DFT results

Within WC, HfNbW₂Mo₂ in Imm2 is found to have an electronic density of states near the Fermi level (within about 0.2 eV) of 0.570 states/eV per atom.